* InS in Pnma: r²SCAN+rVV10 net magnetic moment 0.0 μB per atom
* 2H-WS2 in P63/mmc: hybrid DFT (HSE06) computed band gap 1.6 eV [experimental value: band gap = 1.35 eV (2H, bulk)]
* Ge$_{3}$P$_{2}$ in C2/m: DFT (r2SCAN) formation energy 0.0 eV per atom
* AcTaO$_{4}$ in P2$_{1}$/c: DFT (r2SCAN) density 9.12 g/cm³, energy above competing phases 13 meV/atom, cohesive energy 7.33 eV/atom
* Ta$_{3}$C$_{2}$N in R-3m: DFT (r2SCAN) formation energy -0.9 eV per atom
* La3MgCl3 in Pm-3m: r²SCAN+rVV10 density 4.14 g/cm³, cohesive energy 4.17 eV/atom, states at Fermi level 0.288 per eV per atom
* PbO in C2/c: DFT (r2SCAN) electronic permittivity by r2SCAN 6.43
* ScAl$_{3}$C$_{3}$ in R3m: DFT (r2SCAN) static dielectric constant 21
* RbBe$_{2}$(BO$_{3}$)F$_{2}$ in R32: DFT (r2SCAN) electronic permittivity 2.20
* ilmenite-type ZnSiO$_{3}$ in R-3: r²SCAN+rVV10 lowest optical vibration at Γ 152 cm⁻¹, highest vibration at Γ, with the longitudinal shift 923 cm⁻¹
* Cd$_{2}$SeI$_{2}$ in R-3m: r²SCAN+rVV10 with independent particles and r²SCAN+rVV10's gap, at long wavelengths long-wave birefringence by independent particles 0.048, long-wave refractive index by independent particles 2.63
* KInGeTe$_{4}$ in I-4: r²SCAN+rVV10 net magnetic moment 0.0 μB per atom